non-crystalline InGaZnO₄ formed by cooling at 3 kelvin per picosecond, O atom (bonded to 2 In and 1 Zn; 3.28 Å from the defect) at an O vacancy holding one H (charge -1; as H on metal; the missing O was bonded to 1 In, 1 Ga and 2 Zn; nearest metals Ga at 1.7 Å, Zn at 1.9 Å, In at 2.4 Å, Zn at 2.5 Å and Ga at 3.5 Å) by DFT-r2SCAN (remark: such values missed their lab check; a learned potential made the glass; it may ionize in a larger cell; metals trap two of the electrons, and in HSE06 such forms are almost never as stable as charge +1) → oxygen-17 quadrupolar coupling C_Q 5.54 MHz, EFG asymmetry parameter η 0.62
amorphous In-Ga-Zn oxide (In:Ga:Zn = 1:2:1), O atom (bonded to 3 Ga; 3.71 Å from the defect) at interstitial H (charge -1; as a hydroxyl; nearest metals Ga at 2.4 Å, Zn at 2.5 Å, Zn at 2.5 Å, In at 2.6 Å and Ga at 2.8 Å) by HSE06 on r2SCAN geometries (remark: such values missed their lab check; a learned potential made the glass; metals trap two of the electrons, and in HSE06 such forms are almost never as stable as charge +1) → oxygen-17 quadrupolar coupling C_Q 5.39 MHz
amorphous oxide with a metal composition of In:Ga:Zn = 2:1:2, O atom (bonded to 1 In, 1 Ga and 1 Zn; 1.74 Å from the defect) at interstitial H (charge +1; as a hydroxyl; nearest metals Ga at 2.4 Å, In at 2.4 Å, In at 2.7 Å, Zn at 2.8 Å and Zn at 3.0 Å) by DFT-r2SCAN (remark: such values missed their lab check; a learned potential made the glass) → oxygen-17 quadrupolar coupling C_Q -4.33 MHz, EFG asymmetry parameter η 0.76
amorphous In-Ga-Zn oxide (In:Ga:Zn = 4:1:1), O atom (bonded to 3 In; 3.63 Å from the defect) at an O vacancy (charge 0; the missing O was bonded to 4 In; nearest metals In at 1.7 Å, In at 1.9 Å, In at 2.4 Å, In at 2.7 Å and In at 3.5 Å) by HSE06 on r2SCAN geometries (remark: such values missed their lab check; a learned potential made the glass) → oxygen-17 quadrupolar coupling C_Q 3.47 MHz
amorphous indium zinc oxide with an atomic In:Zn ratio of 1:5, O atom (bonded to 1 In and 3 Zn at 1.93 to 2.12 Å), defect-free, quenched sample 2 by HSE06 on r2SCAN geometries (remark: such values missed their lab check; a learned potential made the glass) → oxygen-17 quadrupolar coupling C_Q -1.34 MHz
amorphous In-Ga-Zn oxide (In:Ga:Zn = 1:1:2), O atom (bonded to 2 In, 1 Ga and 2 Zn; 3.29 Å from the defect) at an O vacancy holding one H (charge -1; as H on metal; the missing O was bonded to 2 Ga and 1 Zn; nearest metals In at 1.8 Å, Zn at 2.1 Å, Ga at 2.7 Å, In at 3.0 Å and Ga at 3.1 Å) by LAK on r2SCAN geometries (remark: such values missed their lab check; a learned potential made the glass; it may ionize in a larger cell; metals trap two of the electrons, and in HSE06 such forms are almost never as stable as charge +1) → oxygen-17 quadrupolar coupling C_Q -1.36 MHz
amorphous oxide with a metal composition of In:Ga:Zn = 1:1:4, O atom (bonded to 2 In and 1 Zn; to 2 In and 2 Zn without the defect; 2.97 Å from the defect) at interstitial H (charge +1; as a hydroxyl; nearest metals Zn at 2.3 Å, Ga at 2.5 Å, Zn at 2.5 Å, In at 2.6 Å and Zn at 2.9 Å) by LAK on r2SCAN geometries (remark: such values missed their lab check; a learned potential made the glass; includes a lasting rearrangement of the glass) → oxygen-17 quadrupolar coupling C_Q -2.82 MHz
amorphous oxide with a metal composition of In:Ga:Zn = 1:3:2, O atom (bonded to 1 In, 1 Ga and 2 Zn at 1.86 to 2.22 Å), defect-free, quenched sample 7 by HSE06 on r2SCAN geometries (remark: such values missed their lab check; a learned potential made the glass) → oxygen-17 quadrupolar coupling C_Q -3.48 MHz